Calculated properties

[PBEsol] hexagonal ordered BiGa₀.₅In₀.₅S₃ in #187, +1.5% strain applied along the [0001] axis: computed bandgap = 0.27 eV
[PBE] cubic titanium(IV) oxide in #227: computed bandgap = 3.34 eV; vs lab value: TiO2 (TiO2(B)): band gap 3.0 eV (n-type)
[PBE] RePdAs in P-62m: electronic DOS in a window of about ±0.2 eV centered on the Fermi energy = 0.786 states/eV per atom
[HSE06@PBE] monoclinic Y₂GeSiO₇ in #8, -0.75% strain applied along the [001] axis: computed bandgap = 6.16 eV
[PBE+D3] trigonal Se in P3221, +1% biaxial strain in the (0001) plane, other dimensions held: ΔE vs. the undeformed cell = 0.431 meV atom⁻¹, mean in-plane stress σ∥ (positive = tensile) = 0.270 GPa
[PBE] trigonal Li₃LaPBi in #156: Hill-averaged shear modulus GH = 29.53 GPa, Hill-averaged Young's modulus = 72.58 GPa, elastic tensor component C11 = 93.39 GPa, elastic tensor component C12 = 18.08 GPa, elastic tensor component C13 = 21.11 GPa
[GFN1-xTB (tight binding)] tetragonal ordered Ga₀.₅Al₀.₅P in #115, (001)-plane biaxial strain: +1.5%, cell clamped out of plane: lowest q = 0 optical phonon frequency ν_opt (minus sign if imaginary) = 83.66 1/cm
[PBE] trigonal ordered Cd₀.₂₅Zn₀.₇₅S₀.₅Se₀.₅ in #156, +1.2% strain applied along the [1-100] axis: strain averaged over the two transverse directions = -0.339 %